Computed values

Hg substituting for Cu in Cu2B2S3Se (C2) (1 in 8) was studied in optPBE-vdW (remark: doubtful: it includes the strain energy of another functional's geometry), where its ΔE_sub equals 2.81 eV.
Within r2SCAN+D3(BJ), Ge_P (6-fold site) in CsRbAuP (#38) (1 in 8) is found to have a ΔE_sub of 1.37 eV.
Zr substituting for Bi in tetragonal zircon BiVO4 (I41/amd) (1 in 6) was studied in PBEsol, where its ΔE_sub equals -4.55 eV.
Within r2SCAN, Li_Ga in V₆IrGa (#200) (1 in 4) is found to have a ΔE_sub of 2.59 eV.
Within PBEsol, Si_Ge (7-fold site) in ZrNi₂Ge₃ (#139) (1 in 12) is found to have a ΔE_sub of -0.34 eV.
Within r2SCAN, Sc_Ti in Zr₃TiWSi₃ (#188) (1 in 4) is found to have a ΔE_sub of 0.42 eV.
Sn_Ti in Hf₅TiN₆ (#187) (1 in 4) was studied in SOGGA (remark: doubtful: it includes the strain energy of another functional's geometry), where its ΔE_sub equals 6.29 eV.
Within PBEsol, Br_O in cubic perovskite BaMoO₃ (#221) (1 in 24) (remark: doubtful: the cell's symmetry or starting geometry may have kept it from a lower structure) is found to have a ΔE_sub of 6.16 eV.
Within r2SCAN+rVV10, Tl_Cd in perovskite cadmium metastannate (1 in 8) (remark: doubtful: it includes the strain energy of another functional's geometry) is found to have a ΔE_sub of 2.02 eV.
Within PBEsol, Sb_Hg (site 2 of 2) in CuHgSeBr (#51) (1 in 8) (remark: doubtful) is found to have a ΔE_sub of 1.54 eV.
Within WC, Sb_Sn (site 2 of 3) in Pb₃Sn₃SSe₅ (#156) (1 in 12) (remark: doubtful: it includes the strain energy of another functional's geometry) is found to have a ΔE_sub of 1.04 eV.
Sn substituting for Al in Na2Al2SSe3 (C2) (1 in 8) was studied in PBEsol, where its ΔE_sub equals 2.15 eV.
Within r2SCAN+rVV10, Fe_Pt (next to 6 Zn) in La₂Pt₅Zn₅ (#47) (1 in 10) is found to have a ΔE_sub of 2.02 eV.
Within SCAN+rVV10, As_Si (site 7 of 10) in SnGeSi₁₀ (#25) (1 in 20) (remark: doubtful: it includes the strain energy of another functional's geometry) is found to have a ΔE_sub of 0.48 eV.
Within r2SCAN, Pt_Ga in chalcopyrite copper gallium disulfide (#122) (1 in 8) is found to have a ΔE_sub of 2.61 eV.
Within mBEEF, Ta_Hf in vacancy-ordered double perovskite rubidium hexachlorohafnate (1 in 4) (remark: doubtful: it includes the strain energy of another functional's geometry) is found to have a ΔE_sub of 3.81 eV.